Compound, Space group, Case, Theory, Result
Co2Pt3Ni2, I4mm, -1.2% uniaxial strain along [110], DFT-r2SCAN, lattice constant a 2.659 angstrom; c 25.41 angstrom; theoretical density 15.17 g/cm3; nearest-neighbor distance averaged over all atoms 2.546 angstrom; minimum first-shell distance around Co 2.461 angstrom; distance from cobalt to the furthest atom in its first coordination sphere 2.659 angstrom
In₂SnSi₃O₁₁, No. 1, -, rev-vdW-DF2, electron effective mass m* 0.47 mₑ
MgNa₂SnSe₄, No. 82, -, DFT-r2SCAN, electron effective mass m* 0.31 mₑ
Mg₂Ge₂As₃P, No. 5, -, DFT-PBEsol, calculated minimum direct band gap 0.929 eV